tetragonal dizirconium silicide (#140), Na incorporated on the Si sublattice (NaSi), dopant: Na, 6.25% by r²SCAN -> near-Fermi-level density of states (DOS, window half-width ≈ 0.4 eV) 0.555 states/eV per atom
monoclinic Nb<sub>3</sub>WSeTe<sub>7</sub> (#8) by TM -> near-Fermi-level density of states (DOS, window half-width ≈ 0.4 eV) 0.631 states/eV per atom